Calculated properties

compound  symmetry  system  method  result
La4CH2Br2  R-3m  -  DFT-r2SCAN  transport spin polarisation Pt (negative for minority spin) 0.0 %; ωp,min over all directions 1.08 eV; intraband plasma frequency maximised over crystal directions 3.19 eV; bulk resistivity times mean free path, ρ0λ 24.2 10⁻¹⁶ Ω m²; ρλ figure of merit along the optimum axis 17.4 10⁻¹⁶ Ω m²; ρλ along the worst axis 110.7 10⁻¹⁶ Ω m²
BCoV  Pnma  -  DFT-r2SCAN  volume per atom 9.3 Å^3/atom
AsLi5O5  C2/m  -  DFT-r2SCAN  crystal density 3.32 g/cm3; formation energy ΔEcp relative to the most competing phases 102 meV atom⁻¹; atomization energy per atom 4.23 eV per atom
NaGe2N3  Cmc21  -  DFT-r2SCAN  highest hole effective mass in any crystal direction 6.06 m0; separation ΔE between the top valence band and the next lower band at the hole band edge 0.05 eV; smallest splitting between the lowest and next conduction bands near the conduction band minimum 1.82 eV; minimum energy spacing between the highest and second-highest valence bands near the band edge 0.00 eV
AlBeSi2Th2  P-6m2  -  DFT-r2SCAN  crystal density 7.51 g/cm3; formation energy ΔEcp relative to the most competing phases 43 meV atom⁻¹; atomization energy per atom 5.37 eV per atom; DOS at the Fermi level 0.75 per eV per atom
HSc  P-3m1  -  DFT-PBEsol  room-temperature resistivity 29.2 μΩ cm
Cs2F6LuRb  Fm-3m  -  DFT-r2SCAN  bulk modulus B 33 GPa; rigidity modulus 13 GPa; E-modulus 34 GPa
RbInP2S6  P312  -  DFT-HSE06  volume per atom 28.6 Å^3/atom
RaBaSi  Pnma  -  DFT-HSE06  total magnetic moment per atom 0.00 μB/atom
AgGa3Li2  I41/amd  -  DFT-r2SCAN  solar absorption efficiency of a flat surface 30 %; −Re(ε)/Im(ε) at a wavelength of 300 nm 1.53; spectral reflectance at 300 nm 73 %; daylight transmittance at a film thickness of 10 nm 16 %; 300 nm reflectivity contrast between light polarizations 6 points
SrHgS2  Pnnm  element: Sr  PET-MAD, harmonic (on a structure that the potential relaxed and DFT didn't)  MLIP-predicted lowest ω_opt(Γ) (< 0 if imaginary) 26 cm^-1; ω_max(Γ) (MLIP, no LO-TO splitting) 351 cm^-1; lowest cell-doubling zone-boundary phonon frequency (MLIP, imaginary modes shown as negative) 21 cm^-1; largest imaginary phonon frequency from a machine-learning potential (given as negative, 0 if none) 0 cm^-1; upper limit of the phonon spectrum predicted by an ML potential 372 cm^-1; average phonon frequency from a machine-learning interatomic potential 155 cm^-1
Cs3NbO4  I-42m  spin polarization neglected  DFT-r2SCAN  formation enthalpy -2.33 eV per atom